Calculated properties

Tb₃Al (space group #221) by r2SCAN (remark: 4f moments left out; the magnetic order is undecided) => total magnetic moment per atom 0.2 μB per atom
LiTaO3 (space group R-3c) by HSE06 => computed minimum direct band gap 4.89 eV; vs experimental value: LiTaO3 (R3c): smallest direct gap 4.9 eV (298 K)